DFT results

compound & space group & case & theory & result \\
\hline
Ba3Ga4O9 & P-1 & - & r2SCAN & shear modulus of elasticity 27 GPa; E 72 GPa \\
ScSiSe3 & P-31m & - & HSE06 & computed smallest direct gap 2.03 eV; computed band gap including spin-orbit coupling 2.02 eV \\
Ba2SrTeO6 & R-3, rhombohedral & - & r²SCAN+U, scaled to measurement & Mn²⁺ luminescence energy from r2SCAN+U 2.39 eV \\
YAlSe3 & Pm, monoclinic & - & G₀W₀@r²SCAN & computed smallest vertical QP gap minus fundamental QP gap (G₀W₀ without e–h interaction) 0.06 eV \\
BaAu2Zn3(201) slab & C2/m, monoclinic & - & r2SCAN & work function Φ 2.77 eV \\
Nb5V2(107) slab & I4/mmm, tetragonal & - & PBEsol & surface formation energy 2.32 J/m^2 \\
Bi2MgTiO6 & Pc & - & r²SCAN+rVV10 & V/N 12.2 Å³/atom \\
CaY4Zn5 & P4/mmm, tetragonal & - & r2SCAN & incompressibility 58 GPa \\
Mn3Ni7Ge2 & I4/mmm, tetragonal & - & r2SCAN & maximum local moment m_max 3.73 μ_B; net magnetization 1.27 T; magnitude of the spin polarisation P at the Fermi energy 14 %; E(lowest non-FM order) − E(FM) 30 meV per magnetic atom \\
AgPb11Sn4Te16 & I4/mmm & - & PBEsol & computed band gap 0.00 eV \\
chalcopyrite AgAlS2 & - & - & HSE06 & magnetic moment 0.00 μB per atom \\
Ti5Hg2C3 & R-3m, rhombohedral & - & r2SCAN & theoretical density 8.14 g/cm³; formation energy ΔE_cp relative to the most competing phases -14 meV/atom; cohesive energy 5.48 eV per atom; DOS(E_F) 0.37 per eV per atom \\
ThCu2Zn9 & I41/amd, tetragonal & - & r2SCAN & formation energy per atom -0.26 eV per atom \\
ScMnPt2(101) slab & P4/mmm, tetragonal & - & r2SCAN & surface formation energy 1.78 J/m^2 \\
Sc3ZnGa2 & P-3m1 & (01-12) surface & r2SCAN & surface formation energy 1.46 J/m^2 \\
Sr16Mn7Mo8AsO48 & P1 & - & r²SCAN+U & formation energy per atom -2.62 eV per atom \\